Simulation summary

Compound & Space group & Case & lab value & Functional & Formation enthalpy [eV per atom] \\
\hline
LiB & P6$_{3}$/mmc, #194 & - & - & r2SCAN meta-GGA & -0.21 \\
D019 WCo3 & P63/mmc & - & - & r2SCAN meta-GGA & 0.09 \\
AgGdO$_{2}$ & R$\bar{3}$m, #166 & - & - & r2SCAN meta-GGA & -2.38 \\
RbAu$_{4}$Sn$_{2}$ & I422, #97 & - & - & r2SCAN meta-GGA & -0.14 \\
SbPoCl & P63mc & - & - & r²SCAN+rVV10 & -0.52 \\
Cs$_{2}$ReF$_{6}$ & P$\bar{3}$m1, #164 & - & - & r²SCAN+rVV10 & -2.83 \\
LiAgIn$_{2}$S$_{4}$ & Pc, #7 & - & - & r²SCAN+rVV10 & -0.84 \\
CsPdPS4 & I4/mcm & - & - & GGA-PBE & -0.69 \\
CrCl$_{2}$F & Immm, #71 & - & - & r²SCAN+U & -1.94 \\
(H$_{3}$O)F & Pnma, #62 & - & - & r²SCAN+rVV10 & -1.36 \\
Co$_{3}$O$_{5}$ & P$\bar{1}$, #2 & - & - & PBE+U & -1.09 \\
Sr$_{3}$Al$_{2}$As$_{3}$P & C2, #5 & - & - & r²SCAN+rVV10 & -1.18 \\
K2CrVCl6 & I4/m & - & - & r²SCAN+U & -1.78 \\
Ge$_{5}$P$_{4}$ & C2/m, #12 & - & - & r2SCAN meta-GGA & 0.01 \\
Gd$_{2}$BrCl$_{3}$ & P3m1, #156 & - & - & r2SCAN meta-GGA & -2.26 \\
Lu4Nb2O11 & P2 & - & - & GGA-PBE & -3.14 \\
ZrCl$_{3}$ & Pmmn, #59 & - & ZrCl3 (phase not stated): formation enthalpy = -1.85 eV/atom (298 K) & r²SCAN+D4 & -2.06 \\
Pb$_{2}$ZnWO$_{6}$ & Pnma, #62 & - & - & r²SCANh & -1.77 \\
NaGaSn$_{2}$ & C222$_{1}$, #20 & - & - & r2SCAN meta-GGA & -0.21 \\
Zr$_{3}$Ni$_{4}$Sb$_{4}$ & P$\bar{4}$3m, #215 & - & - & r2SCAN meta-GGA & -0.71 \\
1T-Gd$_{2}$CCl$_{2}$ & P$\bar{3}$m1, #164 & - & - & r²SCAN+rVV10 & -1.76 \\
CsSnI$_{3}$ & P6$_{3}$, #173 & - & - & HSE06 hybrid DFT & -0.96 \\
BiThGeTaO$_{8}$ & I$\bar{4}$, #82 & - & - & HSE06 hybrid DFT & -2.52 \\
Li$_{2}$PbO$_{2}$ & Pmn2$_{1}$, #31 & treated as non-magnetic & - & r2SCAN meta-GGA & -1.66 \\
TiSnTe & P4/nmm & - & - & r2SCAN meta-GGA & -0.44 \\
MnNb2S4 & Pnnm & - & - & HSE06+D3 & -1.35 \\
VPd$_{2}$ & Immm, #71 & treated as non-magnetic & - & r2SCAN meta-GGA & -0.27 \\
RbFeCuAs$_{2}$ & I$\bar{4}$m2, #119 & - & - & r2SCAN meta-GGA & -0.34 \\
Rb$_{8}$Mn$_{4}$F$_{19}$ & P4mm, #99 & - & - & r²SCAN+U & -2.97 \\
Al2(BO3)F3 & R32 & - & - & r²SCAN+rVV10 & -3.39 \\
LiNb2Se & P4/nmm & - & - & r²SCAN+rVV10 & -0.50 \\
ThPa$_{3}$Sb$_{5}$ & P6$_{3}$/mcm, #193 & - & - & r²SCAN+rVV10 & -0.68 \\